Simulation summary

| Compound | Space group | Case | Method | Remark | Substitutional energy [eV] |
|---|---|---|---|---|---|
| HfCu2 | I4/mmm | Nb substituting for Hf, 1 in 9 | r²SCAN | - | 0.85 |
| wurtzite ZnTe | P6_3mc | Ge substituting for Zn (GeZn), sublattice concentration 1/18 | r2SCAN+rVV10 | - | 2.02 |
| ilmenite-type ZnSnO3 | - | Ti substituting for Sn (TiSn), sublattice concentration 1/8 | PET-OMat-S (machine-learned potential) | - | -4.04 |
| A15 V3Au | - | Al substituting for Au (Al(Au)), sublattice concentration 1/8 | MACE-MPA-0 (machine-learned potential) | - | -0.72 |
| SrBeF4 | P21/c | Al substituting for Be, 1 in 8 | HSE06 | - | 2.78 |
| NiAs-type TiSe | P6_3/mmc | Nb substituting for Ti (NbTi), sublattice concentration 1/18 | r2SCAN+rVV10 | - | 1.00 |
| FrMnSb | P4/nmm | P substituting for Sb (PSb), sublattice concentration 1/8 | GAM | doubtful: it includes the strain energy of another functional's geometry | -0.07 |
| ZrNbMoN3 | P-3m1 | Ti substituting for Mo (TiMo), sublattice concentration 1/8 | PET-MAD-S 1.6 (machine-learned potential) | - | -3.68 |
| Sb2Se2Te | R3m | Cu substituting for Sb (CuSb) (next to 3 Se and 3 Te), sublattice concentration 1/14 | mBEEF | doubtful: it includes the strain energy of another functional's geometry | 0.77 |
| Fe2CoNi9 | P4/mmm | Mn substituting for Co (MnCo), sublattice concentration 1/4 | MACE-MPA-0 (machine-learned potential) | - | -0.63 |
| Mg4Co | I4/m | Li substituting for Mg (LiMg), sublattice concentration 1/20 | AM05 | doubtful: it includes the strain energy of another functional's geometry | 0.27 |
| Ti2InN MAX phase | - | Zr substituting for Ti (ZrTi), sublattice concentration 1/16 | r2SCAN+SOC | doubtful: it includes the strain energy of another functional's geometry | 0.26 |
| Ir3Ni | P4/mmm | Pd substituting for Ni, 1 in 8 | r²SCAN | - | 0.57 |
| Nb2Cr3Al | R-3m | Sn substituting for Al (SnAl), sublattice concentration 1/4 | r2SCAN+rVV10 | - | 1.10 |
| Y3Pt2Ni | P2_1/m | Ca substituting for Y (CaY) (next to 1 Ni and 6 Pt), sublattice concentration 1/12 | HSE06 | - | 0.95 |
| GeS2 | Fdd2 | Cd substituting for Ge (CdGe) (site 1 of 2), sublattice concentration 1/12 | HSE06 | - | 1.29 |